First-principles data

PBEsol on HSE06 geometries gives substitutional Pb on the Hf site in baddeleyite-type hafnium oxide (charge -1, spin 1/2, about C1 symmetry, nucleus: O with 2 Hf at 2.02 to 2.04 Å and 1 Pb at 2.29 Å, 2.29 Å from the atom with the most spin) (remark: this charge is never the stable one) an isotropic ¹⁷O hyperfine coupling a of -17.6 MHz, an axial ¹⁷O hyperfine coupling b (A∥ = a + 2b) of -9.64 MHz, a quadrupole coupling eQVzz/h of ¹⁷O of 1.03 MHz and a net spin on the atom (in its Voronoi cell) of 0.064 electrons.
DD-PBE0 on HSE06 geometries predicts that the C–La complex (C_O–La_Zr) in monoclinic zirconia (charge 0, spin 1/2, on the O site with 4 Zr at a mean 2.21 Å, about C1 symmetry, nucleus: O with 4 Zr at 2.20 to 2.24 Å, 2.72 Å from the atom with the most spin) has an isotropic ¹⁷O hyperfine coupling a of -4.64 MHz, an axial ¹⁷O hyperfine coupling b (A∥ = a + 2b) of -2.25 MHz, a quadrupole coupling eQVzz/h of ¹⁷O of 0.69 MHz and a net spin on the atom (in its Voronoi cell) of 0.013 electrons.
r²SCAN on HSE06 geometries gives C on O's site next to Ga on Al's site in α-Al2O3 in R-3c (charge +3, spin 1/2, about C1 symmetry, nucleus: O with 4 Al at 1.85 to 2.01 Å, 2.49 Å from the atom with the most spin) (remark: in a test radical the isotropic part was over 25% off the all-electron value) an isotropic ¹⁷O hyperfine coupling a of -20.5 MHz and an axial ¹⁷O hyperfine coupling b (A∥ = a + 2b) of -7.62 MHz.
DD-PBE0 on HSE06 geometries gives the C–Zr complex (C_Si–Zr_Si) in low quartz (silica) (charge -1, spin 1/2, about C1 symmetry, nucleus: O with 2 Si at 1.60 Å, 2.72 Å from the atom with the most spin) (remark: a lower, rearranged state exists) an isotropic ¹⁷O hyperfine coupling a of -7.38 MHz, an axial ¹⁷O hyperfine coupling b (A∥ = a + 2b) of -2.38 MHz, a quadrupole coupling eQVzz/h of ¹⁷O of -5.41 MHz and a net spin on the atom (in its Voronoi cell) of 0.022 electrons.